Compound & Case & Method & Remark & Result \\
\hline
Al(CH$_{3}$)$_{3}$ on Al/Cu-terminated η2-CuAl(001) (axis setting b < c < a) & - & rev-vdW-DF2 & this method missed its lab check on binding energies & harmonic free energy of adsorption at 10 Pa (200 °C) 0.16 eV; harmonic free energy of adsorption at 10 Pa (300 °C) 0.45 eV; harmonic free energy of adsorption at 10 Pa (400 °C) 0.73 eV \\
Ru(Me-amd)2(CO)2 adsorbed on Al-terminated RuAl(100) & Me-amd: N,N'-dimethylacetamidinate & r2SCAN+rVV10//rev-vdW-DF2 & the same calculation in rev-vdW-DF2 missed its lab check on binding energies & harmonic free energy of adsorption at 10 Pa (300 °C) -0.13 eV; harmonic free energy of adsorption at 10 Pa (400 °C) 0.24 eV \\